Calculated properties

## Mg2FeRuO6 in R3
r2SCAN+U results
magnesium phonon band centre: 329 cm^-1
iron phonon band centre: 243 cm^-1
ruthenium phonon band centre: 264 cm^-1
oxygen phonon band centre: 452 cm^-1

## LiNdP4N8 in Pnma
r2SCAN meta-GGA results
lithium phonon band centre: 427 cm^-1
neodymium phonon band centre: 122 cm^-1
phosphorus phonon band centre: 587 cm^-1
nitrogen phonon band centre: 655 cm^-1

## Zn3MnF8 in Cm
r2SCAN+U results
zinc phonon band centre: 188 cm^-1
manganese phonon band centre: 208 cm^-1
fluorine phonon band centre: 270 cm^-1

## KNaZnO2 in C2/c
r2SCAN meta-GGA results
potassium phonon band centre: 118 cm^-1
sodium phonon band centre: 235 cm^-1
zinc phonon band centre: 183 cm^-1
oxygen phonon band centre: 349 cm^-1

## Cs2Sn(IO3)6 in R-3
r2SCAN meta-GGA results
cesium phonon band centre: 71 cm^-1
tin phonon band centre: 202 cm^-1
iodine phonon band centre: 191 cm^-1
oxygen phonon band centre: 402 cm^-1

## L21 Co2MnGe
r2SCAN meta-GGA results
cobalt phonon band centre: 220 cm^-1
manganese phonon band centre: 240 cm^-1
germanium phonon band centre: 193 cm^-1

## Li3Gd(BO3)2 in P21/c
r2SCAN meta-GGA results
lithium phonon band centre: 429 cm^-1
gadolinium phonon band centre: 138 cm^-1
boron phonon band centre: 900 cm^-1
oxygen phonon band centre: 484 cm^-1

## Cd2OSe in Pnma
r2SCAN meta-GGA results
average phonon frequency: 176 cm^-1
T_D derived from the average phonon frequency: 338 K
maximum phonon gap: 95 cm^-1
vibrational zero-point energy: 32.7 meV atom⁻¹
c_v at 298 K: 0.286 J/g·K

## In3TeSe3 in R-3
r2SCAN+rVV10 results
average phonon frequency: 116 cm^-1
T_D derived from the average phonon frequency: 223 K
maximum phonon gap: 34 cm^-1
vibrational zero-point energy: 21.6 meV atom⁻¹
c_v at 298 K: 0.238 J/g·K

## CuZn2GaTe4 in I-42m
r2SCAN+rVV10 results
copper phonon band centre: 128 cm^-1
zinc phonon band centre: 141 cm^-1
gallium phonon band centre: 164 cm^-1
tellurium phonon band centre: 119 cm^-1

## C15 LaNi2
r2SCAN meta-GGA results
lanthanum phonon band centre: 91 cm^-1
nickel phonon band centre: 149 cm^-1

## CuFeO(PO4) in Pnma
r2SCAN+U results
copper phonon band centre: 203 cm^-1
iron phonon band centre: 247 cm^-1
phosphorus phonon band centre: 641 cm^-1
oxygen phonon band centre: 499 cm^-1

## Ba4PbCl10 in R-3m
r2SCAN+rVV10 results
barium phonon band centre: 87 cm^-1
lead phonon band centre: 49 cm^-1
chlorine phonon band centre: 144 cm^-1

## K4ZnP2 in R-3m
r2SCAN+rVV10 results
potassium phonon band centre: 103 cm^-1
zinc phonon band centre: 145 cm^-1
phosphorus phonon band centre: 198 cm^-1

## C4H14MnN8O6 in P-1
r2SCAN+rVV10 results
manganese phonon band centre: 177 cm^-1
carbon phonon band centre: 906 cm^-1
oxygen phonon band centre: 391 cm^-1
nitrogen phonon band centre: 706 cm^-1
hydrogen phonon band centre: 1675 cm^-1

## NaEuAsS4 in Ama2
r2SCAN meta-GGA results
sodium phonon band centre: 141 cm^-1
europium phonon band centre: 77 cm^-1
arsenic phonon band centre: 221 cm^-1
sulfur phonon band centre: 215 cm^-1

## ScWF6 in R-3
r2SCAN+U results
scandium phonon band centre: 314 cm^-1
tungsten phonon band centre: 161 cm^-1
fluorine phonon band centre: 288 cm^-1

## K2PtCl4 in P4/mmm
r2SCAN+rVV10 results
potassium phonon band centre: 114 cm^-1
platinum phonon band centre: 111 cm^-1
chlorine phonon band centre: 187 cm^-1

## MnMoTeO6 in P21212
r2SCAN+U+rVV10 results
manganese phonon band centre: 186 cm^-1
molybdenum phonon band centre: 281 cm^-1
tellurium phonon band centre: 179 cm^-1
oxygen phonon band centre: 426 cm^-1

## ScIn(PO4)2 in I-4m2
r2SCAN meta-GGA results
scandium phonon band centre: 274 cm^-1
indium phonon band centre: 170 cm^-1
phosphorus phonon band centre: 644 cm^-1
oxygen phonon band centre: 519 cm^-1

## phe-beryllium phosphorus nitride
r2SCAN meta-GGA results
beryllium phonon band centre: 630 cm^-1
phosphorus phonon band centre: 592 cm^-1
nitrogen phonon band centre: 698 cm^-1

## SrMn2As2 in I4/mmm
r2SCAN meta-GGA results
strontium phonon band centre: 85 cm^-1
manganese phonon band centre: 175 cm^-1
arsenic phonon band centre: 149 cm^-1

## MoO(PO4) in Cc
r2SCAN+U results
molybdenum phonon band centre: 270 cm^-1
phosphorus phonon band centre: 641 cm^-1
oxygen phonon band centre: 506 cm^-1

## TiNiSi-type MnNiSi
r2SCAN meta-GGA results
manganese phonon band centre: 196 cm^-1
nickel phonon band centre: 221 cm^-1
silicon phonon band centre: 347 cm^-1

## Li3LaY2Se6 in C2/m
r2SCAN meta-GGA results
lithium phonon band centre: 171 cm^-1
lanthanum phonon band centre: 111 cm^-1
yttrium phonon band centre: 140 cm^-1
selenium phonon band centre: 128 cm^-1

## KYCu2O4 in P4/mmm
r2SCAN meta-GGA results
average phonon frequency: 286 cm^-1
T_D derived from the average phonon frequency: 549 K
maximum phonon gap: 0 cm^-1
vibrational zero-point energy: 53.2 meV atom⁻¹
c_v at 298 K: 0.523 J/g·K

## Ba2Zn2ClF7 in P21/m
r2SCAN meta-GGA results
barium phonon band centre: 96 cm^-1
zinc phonon band centre: 187 cm^-1
chlorine phonon band centre: 158 cm^-1
fluorine phonon band centre: 252 cm^-1

## Pb2TeO5 in C2/c
r2SCAN meta-GGA results
lead phonon band centre: 79 cm^-1
tellurium phonon band centre: 241 cm^-1
oxygen phonon band centre: 399 cm^-1

## Sr2CuTe2F2 in P-4m2
r2SCAN meta-GGA results
strontium phonon band centre: 122 cm^-1
copper phonon band centre: 132 cm^-1
tellurium phonon band centre: 97 cm^-1
fluorine phonon band centre: 244 cm^-1

## CsGdHgSe3 in Cmcm
r2SCAN+rVV10 results
cesium phonon band centre: 56 cm^-1
gadolinium phonon band centre: 95 cm^-1
mercury phonon band centre: 68 cm^-1
selenium phonon band centre: 132 cm^-1

## Mg3CoO4 in Cmmm
r2SCAN+U results
magnesium phonon band centre: 344 cm^-1
cobalt phonon band centre: 220 cm^-1
oxygen phonon band centre: 435 cm^-1

## sodium thiocarbonate (Na2CS3) in C2/c
r2SCAN meta-GGA results
sodium phonon band centre: 137 cm^-1
carbon phonon band centre: 683 cm^-1
sulfur phonon band centre: 231 cm^-1